According to HISS, a film with its surfaces parallel to the (100) planes of Co4FeGe (thickness: approx. 15 Å, indexing: ordered cell, substitution: Ni for outermost Co) (remark: doubtful: the cells may be in different spin or electronic states, so their differences needn't come from the stated change) has a magnetic moment of 1.50 μB per atom.
According to r2SCAN+rVV10, the (10-10) surface of GaIrV (P-62m) (6.2 Å thick layer) has a magnetic moment of 0.56 μB per atom.
At the HSE06 level, a neutral Zn-on-La antisite in La2AgZn4Ge3 (P-4m2) (30-atom cell, from the pure elements) (remark: doubtful: it includes the strain energy of another functional's geometry) shows a formation energy of 3.64 eV.
At the PET-OMat-S (machine-learned potential) level, the (10-10) surface of Mn3LaGe2 (P6_3/mmc) (7.0 Å thick layer) shows a surface energy of 1.31 J/m².
According to PET-OMat-S (machine-learned potential), AlIn4P4As (I-4m2) (remark: without LO-TO splitting) has a highest zone-center phonon of 393 cm⁻¹.
At the HISS level, W substituting for Pt in fluorite-type PtAl2 (Fm-3m) (1 in 8) shows a density of states within about 0.4 eV of the Fermi level of 0.370 states/eV per atom.
At the HSE06 level, the neutral N_i defect in ScLa2Te2S2 (I4/mmm) (35-atom cell, chemical potentials of the pure elements) (remark: doubtful: it includes the strain energy of another functional's geometry) shows a formation energy of -2.39 eV.
At the HSE06 level, the neutral H_i defect in BiOsBaO6 (P312) (27-atom cell, chemical potentials of the pure elements) (remark: doubtful: it includes the strain energy of another functional's geometry) shows a formation energy of 1.58 eV.
According to PBEsol, the Ga_Ge defect in tetragonal copper cadmium germanium selenide (1 out of 4) has a substitution energy of -0.67 eV.
According to vdW-DF-C09, Cu10MoV (C2/m) (remark: doubtful: it includes the strain energy of another functional's geometry) has an energy of mixing from VCu5 and MoCu5 in the Cmmm structure of 17.19 meV/atom.
According to PBEsol, the (11-20) surface of CrRbSe2 (P-3m1) (7.6 Å thick layer) has a surface energy of 0.47 J/m².
At the r²SCAN level, Cu7Au (Fm-3m) shows a lattice constant a of 7.333 Å.